{"formula": "Ru3Ge4", "sg": "C2/m", "xc": "MACE-MPA-0 (machine-learned potential)", "shear modulus (Hill average) [GPa]": 47.27, "Young's modulus (Hill average) [GPa]": 129.0, "Poisson's ratio (Hill average)": 0.364, "longitudinal speed of sound in a polycrystal [km/s]": 5.122, "transverse speed of sound in a polycrystal [km/s]": 2.368, "elastic Debye temperature [K]": 310.7}